Simulation summary

r²SCAN gives BaMg5Tl2 (Immm) a density of 5.02 g/cm³, an energy above competing phases of 8 meV/atom, a cohesive energy of 2.06 eV/atom and a states at Fermi level of 0.36 per eV per atom.
r²SCAN+rVV10 gives a bilayer of NiI2 (remark: this method failed a lab check: normal stiffness) a normal stiffness of 40.1 GPa/nm.